When Mn₆Ti₅W (Cmmm) is calculated with r2SCAN, the B_0 is 157 GPa.
We ran r2SCAN on Ta3V2W3 (Immm) and found that its absolute local spin moment on V including SOC is 0.45 μ_B.